PBEsol run on α-cristobalite SiO2(101) surface with 4.9 single silanol groups per nm², band of the O-H stretch of weakly hydrogen-bonded OH bonded to Si (the lower in wavenumber of 2 such; one mode per cell) at the reacting site after the step O-SiMe3* + MoO2Cl2 → O-MoO2Cl* + SiMe3Cl (earlier: SiMe3(NMe2) binds at O-H and loses NMe2 as HNMe2), lateral cell size 1.6 nm² (remark: such values missed their lab check in r2SCAN+rVV10; the product may have lower forms) finished: harmonic wavenumber = 3618 cm-1